Calculations on (La, Nb) co-doped monoclinic Hf0.5Zr0.5O2 (P21/c) with 12.5% La and 12.5% Nb on the cation sites (zero stress, one Hf12Zr12La4Nb4O64 special quasirandom structure (SQS)) with LDA (remark: not checked against measurements) yield a shortest edge of the pseudocubic cell of 5.115 Å, a middle edge of the pseudocubic cell of 5.232 Å and a longest edge of the pseudocubic cell of 5.239 Å.
Calculations on orthorhombic antipolar Hf0.5Zr0.5O2 (space group No. 61, Pbca) containing yttrium on 6.25% of its cation sites and charge-balancing oxygen vacancies on 1.56% of its O sites (εxx = εyy = -1% referred to the polar phase's (111) plane, this phase's own lowest-energy orientation, one SQS realization, Hf15Zr15Y2O63) with r2SCAN (remark: not checked against measurements) yield a shortest edge of the pseudocubic cell of 5.027 Å, a middle edge of the pseudocubic cell of 5.092 Å and a longest edge of the pseudocubic cell of 5.244 Å.
With PBEsol, we obtain for monoclinic Hf0.5Zr0.5O2 (P21/c) (εxx = εyy = +3% referred to the polar phase's (001) plane, this phase's own lowest-energy orientation, one SQS realization, Hf16Zr16O64) (remark: not checked against measurements) a shortest edge of the pseudocubic cell of 5.090 Å, a middle edge of the pseudocubic cell of 5.185 Å and a longest edge of the pseudocubic cell of 5.400 Å.
Calculations on antipolar o-Hf0.5Zr0.5O2 (Pbca) with Ge substituted at 6.25% of the cation sites (εxx = εyy = +1% referred to the polar phase's (001) plane, this phase's own lowest-energy orientation, one SQS realization, Hf15Zr15Ge2O64) with PBEsol (remark: not checked against measurements) yield a shortest edge of the pseudocubic cell of 4.946 Å, a middle edge of the pseudocubic cell of 5.064 Å and a longest edge of the pseudocubic cell of 5.320 Å.
With HSE06, we obtain for monoclinic (P21/c) HfO2 with Zr on 25% of the cation sites, with the dopants filling adjacent cation planes in turn, normal to the polar phase's b axis (stress-free, Hf24Zr8O64 cell) a shortest edge of the pseudocubic cell of 5.133 Å, a middle edge of the pseudocubic cell of 5.180 Å and a longest edge of the pseudocubic cell of 5.307 Å.
With PBEsol, we obtain for polar orthorhombic (Pca21) HfO2 with Sr on 3.12% of the cation sites and compensating vacancies on 1.56% of the O sites (clamped to the polar phase's (111) plane at -2% biaxial strain, in its own lowest orientation, one quasi-random Hf31SrO63 cell) (remark: not checked against measurements) a shortest edge of the pseudocubic cell of 4.988 Å, a middle edge of the pseudocubic cell of 5.033 Å and a longest edge of the pseudocubic cell of 5.195 Å.
With PBEsol, we obtain for cation-anion co-doped m-HfO2 (P21/c), Gd on 6.25% of cation sites, F on 3.12% of anion sites (zero stress, one Hf30Gd2O62F2 special quasirandom structure (SQS)) (remark: not checked against measurements) a shortest edge of the pseudocubic cell of 5.133 Å, a middle edge of the pseudocubic cell of 5.195 Å and a longest edge of the pseudocubic cell of 5.296 Å.
Calculations on Pbcn-phase Hf0.5Zr0.5O2 with Ce substituting 6.25% of the cations (εxx = εyy = -1% referred to the polar phase's (001) plane, this phase's own lowest-energy orientation, one SQS realization, Hf15Zr15Ce2O64) with r²SCAN+rVV10 (remark: not checked against measurements) yield a shortest edge of the pseudocubic cell of 5.016 Å, a middle edge of the pseudocubic cell of 5.218 Å and a longest edge of the pseudocubic cell of 5.649 Å.
With LDA, we obtain for the tetragonal P42/nmc phase of Hf0.5Zr0.5O2 with Y on 6.25% of the cation sublattice, 1.56% of O sites vacant for charge compensation and a further 3.12% vacant without compensation (zero stress, one Hf15Zr15Y2O61 special quasirandom structure (SQS)) (remark: not checked against measurements) a shortest edge of the pseudocubic cell of 5.030 Å, a middle edge of the pseudocubic cell of 5.034 Å and a longest edge of the pseudocubic cell of 5.088 Å.
Calculations on tetragonal (P42/nmc) Hf0.5Zr0.5O2 with Sr on 6.25% of the cation sites and compensating vacancies on 3.12% of the O sites (clamped to the polar phase's (111) plane at -2% biaxial strain, in its own lowest orientation, one quasi-random Hf15Zr15Sr2O62 cell) with PBEsol (remark: not checked against measurements; the tetragonal cell is distorted, and is tetragonal only on average) yield a shortest edge of the pseudocubic cell of 5.084 Å, a middle edge of the pseudocubic cell of 5.094 Å and a longest edge of the pseudocubic cell of 5.171 Å.
Calculations on polar orthorhombic (Pca21) ZrO2 with Y on 6.25% of the cation sites and Nb on 6.25% of the cation sites (clamped to the polar phase's (001) plane at -2% biaxial strain, in its own lowest orientation, one quasi-random Zr28Y2Nb2O64 cell) with r²SCAN+rVV10 (remark: not checked against measurements) yield a shortest edge of the pseudocubic cell of 4.968 Å, a middle edge of the pseudocubic cell of 5.170 Å and a longest edge of the pseudocubic cell of 5.294 Å.
Calculations on Hf0.5Zr0.5O2 in the orthorhombic Pbcn structure with 12.5% Al and 12.5% Nb substitution on the cation sublattice (zero stress, one Hf12Zr12Al4Nb4O64 special quasirandom structure (SQS)) with r2SCAN (remark: not checked against measurements) yield a shortest edge of the pseudocubic cell of 4.869 Å, a middle edge of the pseudocubic cell of 5.139 Å and a longest edge of the pseudocubic cell of 5.666 Å.
Calculations on ZrO2:Te (3.12 cat%) in the monoclinic P21/c phase (zero stress, one Zr31TeO64 special quasirandom structure (SQS)) with LDA (remark: not checked against measurements) yield a shortest edge of the pseudocubic cell of 5.097 Å, a middle edge of the pseudocubic cell of 5.182 Å and a longest edge of the pseudocubic cell of 5.258 Å.
Calculations on monoclinic HfO2 (P21/c) (polar-phase (011) in-plane lattice, ε∥ = -2%, this phase in its lowest-energy epitaxial orientation) with LDA (remark: not checked against measurements) yield a shortest edge of the pseudocubic cell of 5.076 Å, a middle edge of the pseudocubic cell of 5.079 Å and a longest edge of the pseudocubic cell of 5.320 Å.
With PBEsol, we obtain for tetragonal (P42/nmc) ZrO2 (clamped to the polar phase's (111) plane at -1% biaxial strain, in its own lowest orientation) (remark: not checked against measurements) a shortest edge of the pseudocubic cell of 5.056 Å, a middle edge of the pseudocubic cell of 5.058 Å and a longest edge of the pseudocubic cell of 5.181 Å.
With r²SCAN+rVV10, we obtain for monoclinic (P21/c) Hf0.5Zr0.5O2 with Ce on 12.5% of the cation sites (clamped to the polar phase's (111) plane at +2% biaxial strain, in its own lowest orientation, one quasi-random Hf14Zr14Ce4O64 cell) (remark: not checked against measurements) a shortest edge of the pseudocubic cell of 5.021 Å, a middle edge of the pseudocubic cell of 5.156 Å and a longest edge of the pseudocubic cell of 5.363 Å.